Simulation summary

r2SCAN predicts that PbCd3SnTe5 (Cm) (remark: doubtful: the cell and its end members may not have kept one structure) has an energy relative to the composition-weighted average of PbSn4Te5 and PbCd4Te5 in their I4/m forms of -0.111 meV/atom. PBEsol gives PbCdSn3Te5 (Cm) (remark: doubtful: the cell and its end members may not have kept one structure) an energy relative to the composition-weighted average of PbSn4Te5 and PbCd4Te5 in their I4/m forms of 4.259 meV/atom.